Calculated properties

r2SCAN run on Nb6CrRu intermetallic in I4/mmm finished: electrons per atom (filled shells, Nb 4d) = 4.2, band centre from the Fermi level (filled shells, Nb 4d) = -2.04 eV, electrons per atom (filled shells, Cr 3d) = 5.2, band centre from the Fermi level (filled shells, Cr 3d) = -1.36 eV, electrons per atom (filled shells, Ru 4d) = 7.2, band centre from the Fermi level (filled shells, Ru 4d) = -3.05 eV
r2SCAN run on titanium phosphide (Ti5P2) in C2/c finished: electrons per atom (filled shells, Ti 3d) = 3.0, band centre from the Fermi level (filled shells, Ti 3d) = -1.63 eV, electrons per atom (filled shells, P 3p) = 3.8, band centre from the Fermi level (filled shells, P 3p) = -4.47 eV
r2SCAN run on sodium yttrium manganese sulfide (Na3Y2MnS6) in C2/m finished: electrons per atom (filled shells, Y 4d) = 1.8, electrons per atom (filled shells, Mn 3d) = 5.2, band centre from the valence band top (filled shells, Mn 3d) = -3.36 eV, electrons per atom (filled shells, S 3p) = 4.9, band centre from the valence band top (filled shells, S 3p) = -2.42 eV
r2SCAN run on cerium thorium nitride (CeTh2N4) in Pbam finished: electrons per atom (filled shells, Th 5f) = 0.6, band centre from the valence band top (filled shells, Th 5f) = -1.57 eV, electrons per atom (filled shells, N 2p) = 3.9, band centre from the valence band top (filled shells, N 2p) = -1.81 eV
r2SCAN run on TaNb2Sn intermetallic in P4/mmm finished: electrons per atom (filled shells, Ta 5d) = 4.0, band centre from the Fermi level (filled shells, Ta 5d) = -1.94 eV, electrons per atom (filled shells, Nb 4d) = 4.3, band centre from the Fermi level (filled shells, Nb 4d) = -2.14 eV, electrons per atom (filled shells, Sn 5s) = 1.2, band centre from the Fermi level (filled shells, Sn 5s) = -8.48 eV
r2SCAN+rVV10 run on C6H5Cl2N in P21/c finished: electrons per atom (filled shells, C 2p) = 2.7, band centre from the valence band top (filled shells, C 2p) = -5.14 eV, electrons per atom (filled shells, H 1s) = 0.6, band centre from the valence band top (filled shells, H 1s) = -6.58 eV, electrons per atom (filled shells, N 2p) = 4.1, band centre from the valence band top (filled shells, N 2p) = -5.49 eV
r2SCAN run on Fe5RuIr6 intermetallic in Immm finished: electrons per atom (filled shells, Fe 3d) = 6.5, band centre from the Fermi level (filled shells, Fe 3d) = -3.51 eV, electrons per atom (filled shells, Ru 4d) = 7.2, band centre from the Fermi level (filled shells, Ru 4d) = -3.50 eV, electrons per atom (filled shells, Ir 5d) = 8.0, band centre from the Fermi level (filled shells, Ir 5d) = -3.40 eV
r2SCAN run on Sc3AuGa3 intermetallic in Imm2 finished: electrons per atom (filled shells, Sc 3d) = 1.8, band centre from the Fermi level (filled shells, Sc 3d) = -1.74 eV, electrons per atom (filled shells, Au 5d) = 9.5, band centre from the Fermi level (filled shells, Au 5d) = -5.40 eV, electrons per atom (filled shells, Ga 4s) = 1.2, band centre from the Fermi level (filled shells, Ga 4s) = -6.78 eV
r2SCAN run on FePt2 intermetallic in Cmcm finished: electrons per atom (filled shells, Fe 3d) = 6.5, band centre from the Fermi level (filled shells, Fe 3d) = -3.64 eV, electrons per atom (filled shells, Pt 5d) = 9.0, band centre from the Fermi level (filled shells, Pt 5d) = -3.67 eV
r2SCAN run on samarium chromium germanide (SmCrGe3) in P6_3/mmc finished: electrons per atom (filled shells, Sm 5d) = 2.2, band centre from the Fermi level (filled shells, Sm 5d) = -3.75 eV, electrons per atom (filled shells, Cr 3d) = 5.2, band centre from the Fermi level (filled shells, Cr 3d) = -2.47 eV, electrons per atom (filled shells, Ge 4s) = 1.4, band centre from the Fermi level (filled shells, Ge 4s) = -9.38 eV
r2SCAN run on Ta3Al2 in P4132 finished: electrons per atom (filled shells, Ta 5d) = 4.1, band centre from the Fermi level (filled shells, Ta 5d) = -1.99 eV, electrons per atom (filled shells, Al 3p) = 2.4, band centre from the Fermi level (filled shells, Al 3p) = -3.46 eV
r2SCAN run on manganese cobalt rhodium arsenide (Mn3CoRh2As3) in Amm2 finished: electrons per atom (filled shells, Mn 3d) = 5.5, band centre from the Fermi level (filled shells, Mn 3d) = -3.35 eV, electrons per atom (filled shells, Co 3d) = 8.0, band centre from the Fermi level (filled shells, Co 3d) = -2.05 eV, electrons per atom (filled shells, Rh 4d) = 8.4, band centre from the Fermi level (filled shells, Rh 4d) = -3.08 eV